Calculated properties

Co3NiAlSi3 (Pm) by r²SCAN → E_form -0.38 eV atom⁻¹
Ba4Ag2As2SeS (P-3m1) by r2SCAN+rVV10 → E_form -1.53 eV atom⁻¹
LiCa5V3O9 (C2/m) by HSE → E_form -2.73 eV atom⁻¹
CsY3S4 (R-3m) by r2SCAN+rVV10 → E_form -2.23 eV atom⁻¹
CuInSe2 (Pbam) by r2SCAN+rVV10 → E_form -0.50 eV atom⁻¹; vs expt.: CuInSe2 (I-42d): formation enthalpy -200 kJ/mol, or -0.52 eV/atom
MoRe3C2 (P-6m2) by r²SCAN → E_form -0.09 eV atom⁻¹
TlSr2ScV2O10 (P-1) by r²SCAN → E_form -2.79 eV atom⁻¹
Ti3Ta2Re4Pd (P4/mmm) by r²SCAN → E_form -0.54 eV atom⁻¹
SrLaGaO4 (Cmcm) by r²SCAN → E_form -2.98 eV atom⁻¹
Pb2GeO4 (P42/mbc) by r²SCAN → E_form -1.49 eV atom⁻¹
KBa5BiZn3Ge5O21 (P2) by r²SCAN → E_form -2.17 eV atom⁻¹
Mg2Sn3Se6S2 (P213) by r2SCAN+rVV10 → E_form -0.75 eV atom⁻¹